First-principles data

- Mo in place of one Rh atom 0.5 Å below the Si-terminated MnP-type RhSi(011) surface, axes b < a < c: rev-vdW-DF2 (remark: this method missed its lab check on pure metals) substitutional energy of Mo at the Rh site (μ_Mo and μ_Rh from the pure solids) 2.21 eV, energy of the impurity at this site relative to the same kind of site 3.3 Å deep (negative means more stable here) 0.28 eV
- O in place of one Si atom 4.5 Å below the Si-terminated hexagonal MoSi2(10-11) surface, O displaced from the lattice site after relaxation: r2SCAN+rVV10 on rescaled rev-vdW-DF2 geometries (remark: the same calculation in rev-vdW-DF2 missed its lab check on pure metals) substitution energy of O for Si (O referenced to gas-phase H$_{2}$O minus H$_{2}$, Si to solid Si) 3.11 eV
- Ni_W defect 4.6 Å below the W(100) surface: BEEF-vdW on rescaled rev-vdW-DF2 geometries (remark: the same calculation in rev-vdW-DF2 missed its lab check on pure metals) energy of substituting an atom from ferromagnetic solid nickel for tungsten, with the removed atom going to solid tungsten 1.17 eV
- Al-terminated γ-TiAl(110) surface with one topmost-layer Al atom replaced by Ga, Miller indices refer to the four-atom cell: r2SCAN+rVV10 on rescaled rev-vdW-DF2 geometries (remark: the same calculation in rev-vdW-DF2 missed its lab check on pure metals; the slab may have a lower magnetic state) Ga-on-Al defect formation energy E$_{f}$ (chemical potentials: gas-phase GaH$_{3}$ − 3/2 H$_{2}$ for Ga, elemental solid for Al) -1.83 eV, energy of the impurity at this site relative to the same kind of site 5.5 Å deep (negative means more stable here) -0.08 eV
- I in place of one Rh atom 2.2 Å below the stepped Rh(211) surface: rev-vdW-DF2 (remark: this method missed its lab check on pure metals; metastable, as a structure with a displaced host atom lies over 1 eV lower) I-for-Rh substitutional energy with μ(I) = E(HI, gas) − ½E(H$_{2}$, gas) and μ(Rh) = E(solid Rh) per atom 1.98 eV, energy of the impurity at this site relative to the same kind of site 4.5 Å deep (negative means more stable here) -0.38 eV
- Co/Si-terminated CoSi(100) with one Si atom 4.4 Å below the surface replaced by Ni: r2SCAN+rVV10 on rescaled rev-vdW-DF2 geometries (remark: the same calculation in rev-vdW-DF2 missed its lab check on pure metals; the slab may have a lower magnetic state; the clean slab may be magnetic) energy of substituting an atom from ferromagnetic solid nickel for silicon, with the removed atom going to solid silicon 1.79 eV
- stepped Mo(321) with one Mo atom at a depth of 2.3 Å replaced by Ga: BEEF-vdW on rescaled rev-vdW-DF2 geometries (remark: the same calculation in rev-vdW-DF2 missed its lab check on pure metals) Ga-on-Mo defect formation energy E$_{f}$ (chemical potentials: gas-phase GaH$_{3}$ − 3/2 H$_{2}$ for Ga, elemental solid for Mo) -1.28 eV, energy of the impurity at this site relative to the same kind of site 4.0 Å deep (negative means more stable here) 0.10 eV
- Ni/Si-terminated NiSi(010) with one Si atom 5.0 Å below the surface replaced by Pt, cell edges b₀ < a₀ < c₀: BEEF-vdW on rescaled rev-vdW-DF2 geometries (remark: the same calculation in rev-vdW-DF2 missed its lab check on pure metals) substitutional energy of Pt at the Si site (μ_Pt and μ_Si from the pure solids) 1.41 eV
- Co_Ir defect 3.8 Å below the Ir(100) surface: RPBE on rescaled rev-vdW-DF2 geometries (remark: the same calculation in rev-vdW-DF2 missed its lab check on pure metals; the real surface reconstructs, unlike this one) energy of substituting an atom from ferromagnetic solid cobalt for iridium, with the removed atom going to solid iridium 0.14 eV
- H in place of one Ti atom 1.8 Å below the Si-terminated C54-TiSi2(111) surface, axes a < b < c, H sits at the side of the vacancy, whose formation is included: rev-vdW-DF2 (remark: this method missed its lab check on pure metals; the clean surface is partly reconstructed; metastable, as the impurity lies lower away from the site) substitution energy (H taken from gaseous ½ H2, Ti returned to solid Ti) 3.11 eV, energy of the impurity at this site relative to the same kind of site 4.7 Å deep (negative means more stable here) -0.78 eV
- substitutional S at the Al site 4.2 Å below the Al/Ni-terminated NiAl(110) surface: r2SCAN+rVV10 on rescaled rev-vdW-DF2 geometries (remark: the same calculation in rev-vdW-DF2 missed its lab check on pure metals) substitution energy of S for Al (S referenced to gas-phase H$_{2}$S minus H$_{2}$, Al to solid Al) 2.81 eV
- F in place of one Sc atom 4.8 Å below the Sc-terminated ScSi(010) surface, axes c < a < b, F relaxes off the site: BEEF-vdW on rescaled rev-vdW-DF2 geometries (remark: the same calculation in rev-vdW-DF2 missed its lab check on pure metals) F-for-Sc substitutional energy with μ(F) = E(HF, gas) − ½E(H$_{2}$, gas) and μ(Sc) = E(solid Sc) per atom 2.44 eV
- P in place of one Al atom in the top plane of the Al/Sc-terminated Al3Sc(111) surface: RPBE on rescaled rev-vdW-DF2 geometries (remark: the same calculation in rev-vdW-DF2 missed its lab check on pure metals) P-on-Al defect formation energy E$_{f}$ (chemical potentials: gas-phase PH$_{3}$ − 3/2 H$_{2}$ for P, elemental solid for Al) -0.52 eV, energy of the impurity at this site relative to the same kind of site 4.9 Å deep (negative means more stable here) -0.71 eV
- C in place of one Ti atom 4.0 Å below the Al-terminated Al3Ti(110) surface, C relaxes off the site: r2SCAN+rVV10 on rescaled rev-vdW-DF2 geometries (remark: the same calculation in rev-vdW-DF2 missed its lab check on pure metals) substitution energy E$_{subst}$ with CH$_{4}$ gas minus 2 H$_{2}$ as the C source and solid Ti as the Ti sink 4.62 eV
- Ru in place of one Si atom in the top plane of the Si-terminated IrSi(011) surface, axes b < a < c: BEEF-vdW on rescaled rev-vdW-DF2 geometries (remark: the same calculation in rev-vdW-DF2 missed its lab check on pure metals) substitutional energy of Ru at the Si site (μ_Ru and μ_Si from the pure solids) 2.68 eV
- Nb substituting for one Ru atom at a depth of 1.3 Å in Al-terminated RuAl(100): r2SCAN+rVV10 on rescaled rev-vdW-DF2 geometries (remark: the same calculation in rev-vdW-DF2 missed its lab check on pure metals) substitutional energy of Nb at the Ru site (μ_Nb and μ_Ru from the pure solids) 1.58 eV, energy of the impurity at this site relative to the same kind of site 4.3 Å deep (negative means more stable here) 1.13 eV
- Nb in place of one Co atom 3.8 Å below the Si-terminated CoSi2(111) surface, Nb relaxes off the site: RPBE on rescaled rev-vdW-DF2 geometries (remark: the same calculation in rev-vdW-DF2 missed its lab check on pure metals; the thin clean slab is slightly more stable with its upper planes slid) substitution energy ΔE$_{sub}$ (Nb source: solid Nb, Co sink: bulk ferromagnetic Co) 1.85 eV
- In in place of one Ru atom 3.9 Å below the stepped Ru(10-15) surface: rev-vdW-DF2 (remark: this method missed its lab check on pure metals) In-on-Ru defect formation energy E$_{f}$ (chemical potentials: gas-phase InH$_{3}$ − 3/2 H$_{2}$ for In, elemental solid for Ru) -1.15 eV
- zirconium incorporated at one lattice site of the aluminum plane that terminates the (001) surface of theta-phase CuAl$_{2}$: RPBE on rescaled rev-vdW-DF2 geometries (remark: the same calculation in rev-vdW-DF2 missed its lab check on pure metals) substitutional energy of Zr at the Al site (μ_Zr and μ_Al from the pure solids) -0.20 eV, energy of the impurity at this site relative to the same kind of site 4.7 Å deep (negative means more stable here) 0.31 eV
- B in place of one Si atom 5.6 Å below the Si-terminated ZrSi2(021) surface, axes c < a < b: BEEF-vdW on rescaled rev-vdW-DF2 geometries (remark: the same calculation in rev-vdW-DF2 missed its lab check on pure metals) B-on-Si defect formation energy E$_{f}$ (chemical potentials: gas-phase BH$_{3}$ − 3/2 H$_{2}$ for B, elemental solid for Si) -0.33 eV
- Si-terminated NbSi$_{2}$(10-12) slab with one S atom substituted for Si in its uppermost atomic plane: r2SCAN+rVV10 on rescaled rev-vdW-DF2 geometries (remark: the same calculation in rev-vdW-DF2 missed its lab check on pure metals) substitution energy of S for Si (S referenced to gas-phase H$_{2}$S minus H$_{2}$, Si to solid Si) -1.35 eV, energy of the impurity at this site relative to the same kind of site 4.1 Å deep (negative means more stable here) -1.76 eV
- Al/Co-terminated CoAl(110) with one Co atom 4.1 Å below the surface replaced by Mo: r2SCAN+rVV10 on rescaled rev-vdW-DF2 geometries (remark: the same calculation in rev-vdW-DF2 missed its lab check on pure metals; the slab may have a lower magnetic state) substitution energy ΔE$_{sub}$ (Mo source: solid Mo, Co sink: bulk ferromagnetic Co) 2.53 eV
- Ni substituting for one Mo atom at a depth of 1.5 Å in Si-terminated Mo$_{3}$Si(110): BEEF-vdW on rescaled rev-vdW-DF2 geometries (remark: the same calculation in rev-vdW-DF2 missed its lab check on pure metals) energy of substituting an atom from ferromagnetic solid nickel for molybdenum, with the removed atom going to solid molybdenum 0.98 eV, energy of the impurity at this site relative to the same kind of site 4.1 Å deep (negative means more stable here) -0.14 eV
- Ag_Ni substitutional defect 0.7 Å beneath the Ni-terminated (100) surface of δ-Ni$_{2}$Si, Ag relaxes to an off-site position, axes chosen so that b < a < c: RPBE on rescaled rev-vdW-DF2 geometries (remark: the same calculation in rev-vdW-DF2 missed its lab check on pure metals; the clean slab may be magnetic) substitution energy ΔE$_{sub}$ (Ag source: solid Ag, Ni sink: bulk ferromagnetic Ni) 0.67 eV
- K substituted at the Ta position in non-crystalline Ta$_{2}$N, site-averaged: RPBE on r2SCAN geometries (remark: not checked against measurements; a learned potential made the glass) substitution energy relative to bulk K and bulk Ta 4.09 eV
- Al/Ir-terminated IrAl(110) with one Ir atom 2.3 Å below the surface replaced by Si: BEEF-vdW on rescaled rev-vdW-DF2 geometries (remark: the same calculation in rev-vdW-DF2 missed its lab check on pure metals; metastable, as a structure with a displaced host atom lies lower) substitutional energy of Si at the Ir site (μ_Si and μ_Ir from the pure solids) 2.12 eV, energy of the impurity at this site relative to the same kind of site 4.4 Å deep (negative means more stable here) -0.91 eV
- Si/Ti-terminated Ti$_{5}$Si$_{3}$(0001) with one Ti atom 0.2 Å below the surface replaced by W: BEEF-vdW on rescaled rev-vdW-DF2 geometries (remark: the same calculation in rev-vdW-DF2 missed its lab check on pure metals) substitutional energy of W at the Ti site (μ_W and μ_Ti from the pure solids) 0.99 eV, energy of the impurity at this site relative to the same kind of site 5.1 Å deep (negative means more stable here) 0.01 eV